Simulation summary

crystal & case & method & remark & nuclear quadrupole coupling constant C_Q of ⁶⁷Zn [MHz] \\
\hline
a-InGaZnO$_{4}$ obtained at a quenching rate of 270 K ps⁻¹ & Zn atom (bonded to 4 O; 2.10 Å from the defect) at an O vacancy holding one H (charge +1; as H on metal; the missing O was bonded to 1 Ga and 3 Zn; nearest metals Ga at 1.8 Å, Zn at 2.1 Å, Zn at 2.3 Å, Zn at 2.8 Å and Zn at 2.9 Å) & HSE06 on r²SCAN geometries & such values missed their lab check; a learned potential made the glass & 36.5 \\